amorphous InGaZnO4 (cooled at 3 K/ps), O atom (bonded to 2 In and 2 Ga; 1.99 Å from the defect) at an O vacancy holding two H (charge +2; as one H on metal and a hydroxyl; the missing O was bonded to 3 Ga; nearest metals Ga at 1.6 Å, Ga at 2.1 Å, Ga at 2.7 Å, Ga at 2.9 Å and In at 3.4 Å) by LAK on r²SCAN geometries (remark: such values missed their lab check; a learned potential made the glass; includes a lasting rearrangement of the glass) => ¹⁷O C_Q -1.96 MHz